DFT results

Q: What does r2SCAN+U give for Cu2Fe3Sn(PO4)6 (space group P1)?
A: The mean Cu Bader volume is 10.5 Å3, the mean Fe Bader volume is 7.6 Å3, the mean Sn Bader volume is 9.6 Å3, the mean P Bader volume is 2.8 Å3 and the mean O Bader volume is 15.1 Å3.

Q: What does r2SCAN+rVV10 give for Na3AgPu2Se6 (space group C2/m)?
A: The mean atomic volume is 24.9 Å^3/atom.